Calculations on the (100) surface plane of monoclinic ordered Mg₀.₄Cd₀.₆Te (space group C2, no. 5) (15.3 Å film) with DFT (r2SCAN) yield an ionization energy of 5.5 eV. Calculations on the (112̄0) surface plane of rhombohedral ordered ZnS₀.₂₅Se₀.₅Te₀.₂₅ (space group R3m, no. 160) (6.0 Å film) with hybrid DFT (HSE06) yield an ionization energy of 6.2 eV. Calculations on the (110) surface plane of monoclinic CsMoO₃ (space group P2₁/m, no. 11) (8.0 Å film) with BLYP yield an ionization energy of 3.0 eV. With DFT-PBEsol, we obtain for the (100) surface plane of orthorhombic ordered Cd₀.₄Zn₀.₆S₀.₄Se₀.₆ (space group Imm2, no. 44) (4.0 Å film) an ionization energy of 5.6 eV. With DFT (r2SCAN), we obtain for the (100) surface plane of triclinic SrCl₄ (space group P1̄, no. 2) (20.3 Å film) an ionization energy of 7.6 eV. As measured, BiSeI (Pnma) has an ionisation energy of 6.3 eV (approximate, BiOI contamination on sample surface). With PBEsol+D3(BJ), we obtain for a nanosheet of monoclinic bismuth selenoiodide (space group P2₁/m, no. 11) (3 layers) an ionization energy of 6.0 eV. Calculations on a sheet of SbSeCl (space group P63mc) (3 layers) with rVV10 (remark: doubtful) yield an ionization energy of 6.9 eV. Calculations on the (100) surface plane of orthorhombic rubidium difluoroiodate (space group Pca2₁, no. 29) (12.7 Å film) with DFT-PBEsol yield an ionization energy of 6.2 eV. With hybrid DFT (HSE06), we obtain for the (112̄0) surface plane of trigonal BaSbAsO₆ (space group P312, no. 149) (7.7 Å film) an ionization energy of 8.0 eV. With DFT (r2SCAN), we obtain for the (0001) surface plane of hexagonal ordered Sn₀.₅Ge₀.₅ (space group P6₃/mmc, no. 194) (21.2 Å film, hydrogen-capped) an ionization energy of 4.5 eV. With DFT (r2SCAN), we obtain for the (010) surface plane of orthorhombic magnesium orthosilicate (space group Fddd, no. 70) (4.7 Å film) an ionization energy of 7.5 eV. With r2SCAN+D3(BJ), we obtain for the (100) surface plane of orthorhombic NaCaClBr₂ (space group Cmcm, no. 63) (4.1 Å film) an ionization energy of 7.1 eV.